Simulation summary

Compound	Space group	Functional	Remark	Result
ordered AlP$_{0.25}$As$_{0.5}$Sb$_{0.25}$	Pmm2, #25	GFN1-xTB (tight binding)	without LO-TO splitting	highest-frequency Γ mode without LO–TO splitting 413 1/cm
Ni5GeAl	P4/mmm	AM05	-	N(E) within ~0.2 eV of E$_F$ 0.954 states/eV per atom
Ir$_2$PdIn$_2$Ga	I4mm, #107	HSE06	-	computed band-gap energy 0.0 eV
Sr2CdAu	Amm2	PET-OMat-S (machine-learned potential)	-	bulk modulus B 29 GPa